Computed values

crystal & method & remark & result \\
\hline
one Ti atom on free-standing pristine monolayer GaSe & HSE06+rVV10 on r2SCAN+rVV10 geometries & not checked against measurements; a trap on the path costs more to leave; the highest hop lies on one face, not in the crossing; this method shows no barrier at that structure & penetration barrier through the sheet from the landing site -0.01 eV \\
single Ru adatom on a free-standing h-BN monolayer containing a single N vacancy & rev-vdW-DF2 on r2SCAN+rVV10 geometries & not checked against measurements; leaving the opening costs more & activation energy for passing through the sheet from above, starting from the landing site 3.90 eV; bottom-to-top penetration barrier (E$_{b}$) from the as-landed adsorbed state 3.90 eV \\
lone iridium adatom on suspended monolayer 1H-WS$_{2}$ with a tungsten monovacancy & RPBE on r2SCAN+rVV10 geometries & not checked against measurements; a lower path may be missing; leaving the opening costs more & penetration barrier through the sheet from the landing site 0.26 eV \\
one V atom on free-standing monolayer 1H-MoSe2 with two Se vacancies, one in each face and as close as they can be & rev-vdW-DF2 on r2SCAN+rVV10 geometries & not checked against measurements; leaving the opening costs more & penetration barrier through the sheet from the landing site 1.36 eV \\
single Re atom on S-deficient freestanding monolayer 1T-HfS$_{2}$, with a closest pair of S atoms removed from the top and bottom surfaces & RPBE on r2SCAN+rVV10 geometries & not checked against measurements; leaving the opening costs more & penetration barrier through the sheet from the landing site 1.23 eV \\
one Pt atom on free-standing graphene with a divacancy whose 4 rim atoms each carry one H & HSE06+rVV10 on r2SCAN+rVV10 geometries & not checked against measurements; a trap on the path costs more to leave; the highest hop lies on one face, not in the crossing & penetration barrier through the sheet from the landing site 0.98 eV \\
one Mo atom on free-standing monolayer 1H-WSe2 with O in place of one Se of the upper face & r2SCAN+rVV10 & not checked against measurements; assumes that the spin changes freely & activation energy for passing through the sheet from above, starting from the landing site 0.99 eV; bottom-to-top penetration barrier (E$_{b}$) from the as-landed adsorbed state 0.83 eV \\
one In atom on unsupported perfect graphene & HSE06+rVV10 on r2SCAN+rVV10 geometries & not checked against measurements & penetration barrier through the sheet from the landing site 12.29 eV \\
h-BN monolayer, free-standing, with a 21.8° tilt grain boundary of 5- and 7-membered rings with like-atom B-B bonds, and one Cd atom & RPBE on r2SCAN+rVV10 geometries & not checked against measurements & activation energy for passing through the sheet from above, starting from the landing site 7.56 eV; bottom-to-top penetration barrier (E$_{b}$) from the as-landed adsorbed state 7.54 eV \\
one W atom on free-standing pristine graphene, at 2% biaxial tension & HSE06+rVV10 on r2SCAN+rVV10 geometries & not checked against measurements; assumes that the spin changes freely & penetration barrier through the sheet from the landing site 5.23 eV \\
one Mn atom on substrate-free monolayer 1H-TaS$_{2}$ with an isolated O_S point defect in the top S sublayer & rev-vdW-DF2 & not checked against measurements; assumes that the spin changes freely & activation energy for passing through the sheet from above, starting from the landing site 2.74 eV; bottom-to-top penetration barrier (E$_{b}$) from the as-landed adsorbed state 2.80 eV \\
one Al atom on free-standing monolayer 1H-MoSe2 with one Se vacancy in the upper face & RPBE on r2SCAN+rVV10 geometries & not checked against measurements; assumes that the spin changes freely & activation energy for passing through the sheet from above, starting from the landing site 2.89 eV; bottom-to-top penetration barrier (E$_{b}$) from the as-landed adsorbed state 2.09 eV \\
single Sb atom on freestanding pristine monolayer 1T-SnS$_{2}$ & rev-vdW-DF2 on r2SCAN+rVV10 geometries & not checked against measurements & penetration barrier through the sheet from the landing site 2.81 eV; trans-sheet penetration energy barrier measured from the deepest adsorption or binding site 2.91 eV \\
lone cesium adatom on suspended monolayer 1H-WS$_{2}$ with a tungsten monovacancy & rev-vdW-DF2 on r2SCAN+rVV10 geometries & not checked against measurements & penetration barrier through the sheet from the landing site 5.90 eV \\
single Pb adatom on a free-standing h-BN monolayer containing a single N vacancy & rev-vdW-DF2 on r2SCAN+rVV10 geometries & not checked against measurements & activation energy for passing through the sheet from above, starting from the landing site 6.38 eV; bottom-to-top penetration barrier (E$_{b}$) from the as-landed adsorbed state 6.38 eV \\
single Cr atom on free-standing graphene with a V_C monovacancy, 6% biaxial tensile strain & HSE06+rVV10 on r2SCAN+rVV10 geometries & not checked against measurements; leaving the opening costs more & penetration barrier through the sheet from the landing site 1.02 eV \\